{"formula": "gallium(III) phosphide", "sg": "F-43m, cubic", "case": "substitutional Ca solute on the Ga site at a coherent (111) twin boundary, rotation-type twin, total supercell charge -1", "xc": "PBEsol on rescaled r²SCAN geometries (VASP)", "remark": "not checked against measurements; uncertain by about 0.005 eV from the potential step across the fault", "segregation energy (on the site nearest the fault plane, negative if bound, from the side of the polar fault on which the guest's energy is lower) [eV]": -0.052, "segregation energy (on the lowest site near the fault, negative if bound, from the side of the polar fault on which the guest's energy is lower) [eV]": -0.104}
{"formula": "an isolated pair of neutral Cr and Tc atoms", "case": "lowest electronic state found, head-on collision, by centre-of-mass energy", "xc": "scalar-relativistic LDA", "remark": "not checked against measurements", "distance of closest approach (at 1 eV) [Å]": 1.442, "distance of closest approach (at 3 eV) [Å]": 1.405, "distance of closest approach (at 10 eV) [Å]": 1.317, "distance of closest approach (at 30 eV) [Å]": 1.181, "distance of closest approach (at 100 eV) [Å]": 0.983, "distance of closest approach (at 300 eV) [Å]": 0.791}
{"formula": "monoclinic zirconium dioxide", "case": "As substituting for Zr, global-minimum configuration found for each charge state", "xc": "DD-r²SCAN", "remark": "not checked against measurements", "relaxation volume (charge -1, Fermi level at the valence band top) [Å³]": 8.1, "relaxation volume (charge -1, Fermi level at the conduction band bottom) [Å³]": 7.8, "slope of the formation energy with tensile biaxial strain in the (001) plane (charge -1, Fermi level at the valence band top) [meV/%]": -83, "slope of the formation energy with tensile strain under uniaxial stress along [100] (charge -1, Fermi level at the valence band top) [meV/%]": -101}
{"formula": "a-In–Ga–Zn–O with cation ratio In:Ga:Zn = 2:3:1", "case": "O atom (bonded to 1 In and 2 Ga; 2.45 Å from the defect) at an O vacancy holding one H (charge -1; as H on metal; the missing O was bonded to 1 In, 2 Ga and 1 Zn; nearest metals Zn at 1.5 Å, Ga at 1.8 Å, Ga at 2.1 Å, Zn at 2.6 Å and In at 3.6 Å)", "xc": "LAK on r²SCAN geometries", "remark": "such values missed their lab check; a learned potential made the glass; metals trap two of the electrons, and in HSE06 such forms are almost never as stable as charge +1", "quadrupole coupling C_Q of ¹⁷O [MHz]": 5.96}
{"formula": "antipolar Pbca phase of Hf0.5Zr0.5O2 with Al substituted on 6.25% of the cation sites and 1.56% of the O sites vacant for charge compensation", "case": "lattice-matched to the polar phase's (111) plane under +3% biaxial strain, own minimum-energy orientation, cation disorder from a single Hf15Zr15Al2O63 SQS", "xc": "r²SCAN+rVV10", "remark": "not checked against measurements", "computed band gap (counting any defect levels) [eV]": 4.3}
{"formula": "intermetallic Cu3Al", "sg": "Pmmn, orthorhombic", "case": "Al vacancy, with lattice parameters ordered a < b", "xc": "DFT-r2SCAN", "relaxation volume (192-site supercell) [Å³]": -5.4, "distance from the vacant site to the nearest Cu atom [Å]": 2.52}
{"formula": "polar orthorhombic hafnia", "sg": "Pca21, orthorhombic", "case": "Si substituting for O, lattice site of multiplicity 4 and Wyckoff letter a, bonded to 3 Hf and 1 O, bond lengths averaging 2.21 Å", "xc": "r²SCAN with HSE06 band edges", "remark": "an unsure finite-size correction; the host's gap may be too narrow", "transition level above valence band (+6/+2) [eV]": 3.36, "transition level below conduction band (+6/+2) [eV]": 2.72}
{"formula": "low-density a-InGaZnO4 model with ρ = 5.24 g·cm⁻³", "case": "O atom (bonded to 1 In, 1 Ga and 1 Zn; to 2 In and 1 Ga without the defect; 2.85 Å from the defect) at interstitial H (charge -1; as a hydroxyl; nearest metals Zn at 2.6 Å, In at 2.7 Å, In at 2.7 Å, Ga at 3.0 Å and Ga at 3.3 Å)", "xc": "LAK on r²SCAN geometries", "remark": "such values missed their lab check; a learned potential made the glass; metals trap two of the electrons, and in HSE06 such forms are almost never as stable as charge +1; includes a lasting rearrangement of the glass; the sign means little, as η is near 1", "quadrupole coupling C_Q of ¹⁷O [MHz]": 3.77}
{"formula": "gaseous CoCl2(tmeda)⁺", "case": "quintet, cation of: dichloro(tetramethylethylenediamine)cobalt", "xc": "ωB97M-V//ωB97X-D3(BJ)", "electronic energy of the triplet relative to the quintet [eV]": 0.36}
{"formula": "yttrium nickel germanide YNi2Ge2", "sg": "I4/mmm, tetragonal", "case": "after r2SCAN structural relaxation", "xc": "DFT-r2SCAN", "ballistic conductance per area (across the (001) plane) [×10¹⁵ S/m²]": 0.713, "ballistic conductance per area (across the (100) plane) [×10¹⁵ S/m²]": 0.621, "ballistic conductance per area (across the (110) plane) [×10¹⁵ S/m²]": 0.603, "ballistic conductance per area (across the (101) plane) [×10¹⁵ S/m²]": 0.664, "ballistic conductance per area (across the (111) plane) [×10¹⁵ S/m²]": 0.630}
{"formula": "Ir(CH2CHCH2)3* ⟶ Ir(CH2CHCH2)2(CH2CHCH)* + H* at the Si-terminated (011) facet of IrSi (lattice constants b < a < c)", "xc": "RPBE//rev-vdW-DF2", "remark": "this method puts whole depositions too far uphill", "reaction energy (each species adsorbed separately) [eV]": -0.42}
{"formula": "gaseous Ga(vinyl)2", "case": "name: divinylgallium", "xc": "binary-encounter-Bethe (BEB) theory on Hartree-Fock orbitals with an ωB97M-V threshold", "remark": "not checked against measurements", "total electron-impact ionization cross section at 8 eV [Å²]": 0.151, "total electron-impact ionization cross section at 10 eV [Å²]": 0.507, "total electron-impact ionization cross section at 12 eV [Å²]": 1.41, "total electron-impact ionization cross section at 15 eV [Å²]": 2.98, "total electron-impact ionization cross section at 20 eV [Å²]": 5.69, "total electron-impact ionization cross section at 30 eV [Å²]": 9.52}
{"formula": "atomic H on bare a-Al2O3", "case": "0.90/nm² coverage", "xc": "rev-vdW-DF2//r²SCAN+rVV10", "remark": "not checked against measurements; a self-trapped state could be lower; the gap nearly closes, so it's sensitive to the cell and method; one small patch, and a learned potential made the glass", "adsorption energy (negative if bound) [eV]": -1.24, "adsorption energy (against half a free H2 molecule) [eV]": 1.19}
{"formula": "iron-doped wurtzite GaN (8.33% of cation sites)", "case": "fully relaxed, single Ga44Fe4N48 SQS", "xc": "r²SCAN+rVV10", "volume per cation site [Å³]": 22.69, "c/a ratio": 1.628, "mean internal parameter u": 0.3769, "net spin moment of the cell (from a start with parallel spins) [μB]": 20}
{"formula": "gas-phase reaction Co(iPr-amd)2 + H2 → CoH(iPr-amd) + HiPr-amd", "case": "iPr-amd: N,N'-diisopropylacetamidinato", "xc": "r²SCAN-D4//PBE0-D3(BJ)", "remark": "not checked against measurements; the saddle lies below the separated products; oxidative addition wasn't searched", "activation enthalpy at 298 K (one step, from separated reactants) [kJ/mol]": 54.4}
{"formula": "dissociation of adsorbed CH3CH into CH3C* and H* on Al-terminated Al3Ta(110)", "xc": "harmonic transition-state theory on r²SCAN+rVV10//rev-vdW-DF2", "remark": "the same calculation in rev-vdW-DF2 missed its lab check on barriers", "log10 of the forward rate constant in s⁻¹ (200 °C)": 4.9, "log10 of the forward rate constant in s⁻¹ (300 °C)": 6.4, "log10 of the forward rate constant in s⁻¹ (400 °C)": 7.4, "log10 of the backward rate constant in s⁻¹ (300 °C, per site at unit coverages)": 10.9}